DFT results

Task: estimate the PBEsol on r2SCAN geometries result for a Fe substitutional on Ru in ruthenium aluminide in Pm-3m, No. 221 (remark: not checked against measurements).
Answer: solution energy of Fe relative to bulk Fe and bulk Ru 0.62 eV